Computed values

At the DFT-PBE level, HfSiCSn [P3m1] (on the lattice of GeSiCSn) shows a mean density of states in a window of roughly ±0.4 eV centred on EF of 0.426 states/eV per atom.
According to r2SCAN+rVV10, Sn6Cu5Au [P-3m1, No. 164] (+1.5% uniaxial strain along [0001]) has a mean density of states in a window of roughly ±0.4 eV centred on EF of 0.309 states/eV per atom.